Calculated properties

Compound, Symmetry, Case, Theory, Work function [eV]
Cr2AlC, #160, "(10-11)-oriented surface, outermost layer Cr, subsurface C", r²SCAN, 3.76
SrRhIrGa2, #119, "(103)-oriented surface, outermost layer Ir, subsurface Ga", r²SCAN, 4.17
Zr3NiPt2ZnAl2, #38, "(131)-oriented surface, outermost layer 2 Pt, subsurface 2 Zr", r²SCAN, 4.16
ZrMn6Ge6, P6/mmm, "(10-10) surface, ending in 2 Ge over 4 Mn", r²SCAN, 4.53